| Formula | Case | Theory | Remark | eQV_zz/h at the ⁵³Cr nucleus [MHz] | EFG asymmetry parameter η |
|---|---|---|---|---|---|
| anatase titanium(IV) oxide | Cr replacing Ti, charge +2, spin 1, about Cs symmetry, nucleus: Cr with 6 O at 1.62 to 2.06 Å, part of the defect and with the most spin | HSE06 hybrid DFT | not checked against measurements; a lower, rearranged state exists; the ground state is unsure | -18.5 | 0.69 |